Calculated properties

* TaTiSi2 (R-3m), under biaxial strain of -3% in the (0001) plane, other dimensions fixed: DFT (PBE) density of states within about 0.2 eV of the Fermi level 0.544 states/eV per atom, mean Fermi velocity 4.289 10⁵ m/s
* ordered Hf0.5Ti0.5O2 (Pnc2), biaxially strained by +2.4% in the (001) plane: DFT (PBE) hole mass (harmonic mean over directions) 1.451 m_e, energy relative to the unstrained cell 13.45 meV/atom, mean in-plane stress, positive in tension 7.928 GPa
* NaAgCl2 (P-3m1), biaxially strained by -2.25% in the (0001) plane: DFT (PBEsol) strain normal to the (0001) plane 2.985 %
* SnSi5 (C2/m): HSE06@PBE calculated smallest direct gap 1.091 eV